Computed values

* beta-Ga2O3 (C2/m), oxygen self-interstitial, net magnetization 1 μB (q = -1), 0 μB (q = -2), metastable geometry for q = -2: HSE06 (remark: one charge is never the lowest (negative U)) transition level above valence band (-1/-2) 3.08 eV, transition level below conduction band (-1/-2) 1.13 eV
* Ge4 S3 Se1 (P-1), ruthenium at the germanium position, atomically ordered alloy, substitution at the 2i Wyckoff site, 3 neighbouring S atoms, average site–S distance 2.44 Å: r2SCAN+rVV10 with HSE06 band edges (remark: less sure for a partly filled d or f shell; a charge may not be stable) transition level above valence band (0/-1) 1.01 eV, transition level below conduction band (0/-1) 0.60 eV, transition level above valence band (-1/-2) 1.20 eV, transition level below conduction band (-1/-2) 0.41 eV
* 4H-SiC (P63mc), complex of boron at the carbon position and hydrogen at an interstitial site, k configuration on the C sublattice, M(q = -1) = 1 μ_B, M(q = -2) = 0 μ_B: HISS (remark: one charge is never the lowest (negative U); the pair isn't bound at some charges; this method missed its lab check) transition level above valence band (-1/-2) 2.56 eV, transition level below conduction band (-1/-2) 1.12 eV
* monoclinic ZrO2 (P21/c), cadmium at the zirconium position, total spin moment of 0 μB in the 0 charge state and 1 μB in the -1 charge state: HSE06 (remark: one charge is never the lowest (negative U)) transition level above valence band (0/-1) 1.72 eV, transition level below conduction band (0/-1) 3.57 eV
* cubic Y2O3 (Ia-3), Sb on Y's site, on the Y site with 6 O neighbours at a mean 2.28 Å, net spin 1 μB at charge -1 and 0 μB at charge -2: DD-r2SCAN (remark: one charge is never the lowest (negative U)) transition level above valence band (-1/-2) 4.94 eV, transition level below conduction band (-1/-2) 1.87 eV
* HfZrO4 (Pc), Y on Zr's site next to interstitial H, an ordered alloy, in its lowest form at each charge: HSE06 (remark: not checked against measurements) transition level above valence band (0/-2) 4.04 eV, pressure coefficient of the transition level's height above the valence band (0/-2) 4 meV/GPa, pressure coefficient of the transition level's depth below the conduction band (0/-2) 6 meV/GPa
* rhombohedral LaAlO3 (R-3c), complex of hafnium at the aluminum position and strontium at the lanthanum position, lowest-energy structure taken separately for each charge: DD-r2SCAN (remark: not checked against measurements) transition level above valence band (+1/0) 0.53 eV
* monoclinic HfO2 (P21/c), complex of the oxygen vacancy and the oxygen vacancy, at O sites with 4 Hf neighbors (average 2.20 Å) and 3 Hf neighbors (average 2.08 Å), spin moment 0 μB in the +2 charge state and 1 μB in the +1 charge state, with the +2 charge state in a metastable structure: r²SCAN (remark: the pair isn't bound at some charges; this method missed its lab check) transition level above valence band (+2/+1) 2.82 eV, transition level below conduction band (+2/+1) 1.76 eV